Computed values

* otherwise H-covered Si(001)-2×1, reaction BH2* + H* → BH* + H2(g) (elimination from an adsorbed fragment; the group's H leaves with the other site's H) at the two atoms of one dimer (Si-BH2 and Si-H), 2.36 nm² cell: transition-state theory on ωB97M-V//r2SCAN+rVV10 (remark: not checked against measurements) log10 of the rate constant of crossing the barrier in s⁻¹ (400 °C) -9.8, log10 of the rate constant of crossing the barrier in s⁻¹ (600 °C) -4.5, log10 of the rate constant of crossing the barrier in s⁻¹ (800 °C) -1.2, log10 of the rate constant of crossing the barrier in s⁻¹ (1000 °C) 1.1
* α-cristobalite SiO2(101) with 4.9 single silanols per nm², reaction O-AlCl2* + OH → O-AlCl(OH)* + Cl (ligand's substitution by a radical; following O-H* + AlCl3 → O-AlCl2* + HCl; the grafted Al is bonded to one O and one OH of the surface), 1.63 nm² cell: transition-state theory on HSE06-D3(BJ)//r2SCAN+rVV10 (remark: not checked against measurements; an electron probably moves on adsorption; the products lie above the transition state; the surface has already gained unpaired spins) log10 of the rate constant of crossing the barrier in s⁻¹ (from the adsorbed state, 100 °C) 8.8, log10 of the rate constant of crossing the barrier in s⁻¹ (from the adsorbed state, 200 °C) 9.6, log10 of the rate constant of crossing the barrier in s⁻¹ (from the adsorbed state, 300 °C) 10.1, log10 of the rate constant of crossing the barrier in s⁻¹ (from the adsorbed state, 400 °C) 10.4